Crystal	Space group	Case	Theory	Result	measured
YZr2N3	P-3m1, No. 164	-	r²SCAN	theoretical density 6.77 g/cc; energy above the lowest-energy combination of other phases 39 meV/atom; E_coh per atom 6.91 eV per atom; DOS at the Fermi level 0.24 per eV per atom	-
SrFe2O4	Cmc2_1, No. 36	temperature: 300	Boltzmann equation in PET-OMat, on a structure that the potential relaxed and DFT didn't	coherence fraction κC/κL at room temperature (MLIP, BTE) 53.81 %; four-phonon scattering rate normalized to the total rate for heat-carrying phonons at room temperature (BTE with MLP force constants) 16.9 %; phonon MFP at 50% of cumulative κL at room temperature from the Boltzmann transport equation with an MLIP 2.1 nm; BTE-calculated a-axis lattice thermal conductivity κL at room temperature using a machine learning potential (MLP) 0.97 W m-1 K-1; b-axis lattice thermal conductivity at room temperature (machine-learned interatomic potential, phonon BTE) 1.00 W m-1 K-1; κL,c(300 K) from MLIP + phonon BTE 1.11 W m-1 K-1	-
SiP4SeCl2	P21/c	-	r2SCAN+rVV10	enthalpy of formation -0.52 eV per atom	-
MgBe4Se5	I-4, No. 82	temperature: 300	r2SCAN+rVV10	maximum directional lattice thermal conductivity at room temperature from the Boltzmann transport equation with r2SCAN 28.91 W m-1 K-1; mean κ_lat at room temperature with no phonon–isotope scattering (r2SCAN phonon BTE) 34.33 W m-1 K-1; Γ_4ph/Γ_total of heat-carrying phonons at room temperature (r2SCAN, BTE) 5.7 %; Λ at κ_cum/κL = 0.5 (r2SCAN phonon BTE, 300 K) 174.5 nm; r2SCAN phonon thermal conductivity in the a direction at room temperature from Boltzmann transport theory 28.91 W m-1 K-1; lattice thermal cond. κ_latt ∥ b (T = 300 K, r2SCAN, Boltzmann eq.) 28.91 W m-1 K-1	-
Cd2AsBr	I-42d, No. 122	-	HSE06+D3	magnetic moment 0.00 μB per atom	-
BePo	P63mc	(21-30) surface	r²SCAN	E_surf 0.31 J/m^2	-
ordered Mg0.5Zn0.5Hf0.5Ti0.5Al2	Pmm2, No. 25	-	r²SCAN	bulk modulus 103 GPa	-
CaGeO3	R-3	-	r²SCAN	theoretical density 4.60 g/cc; energy above the lowest-energy combination of other phases 76 meV/atom; E_coh per atom 5.33 eV per atom	CaGeO3 (perovskite, Pnma): density = 5.17 g/cm³
ordered Hg0.5Zn0.5Te	Pna2_1, No. 33	-	r2SCAN+rVV10	maximum directional lattice thermal conductivity at room temperature from the Boltzmann transport equation with r2SCAN 0.98 W m-1 K-1	-
Cs6Lu8O12(O2)3	P-1	gap: HSE06, wavelength: 589, thickness: 500	an independent-particle absorption spectrum (r2SCAN, shifted to HSE06's gap)	calculated optical absorption edge minus bandgap 0.31 eV; refractive index at 589 nm 1.89; birefringence Δn at 589 nm 0.065	-
RhTl3	P4_2/mnm, No. 136	-	r²SCAN	theoretical density 12.08 g/cc; DOS at the Fermi level 0.601 per eV per atom	-
Mg2NiAl3	P6_3/mmc, No. 194	-	r²SCAN	logarithmic moment ω_log of the Eliashberg spectral function at the r2SCAN level 24.8 meV; electron–phonon coupling constant times mean square phonon energy in r2SCAN 258 meV²	-